SevenNet-l3i5 (machine-learned potential) predicts that CaLa2PtO (P4/mmm) has an atomic volume of 23.7 Å³/atom.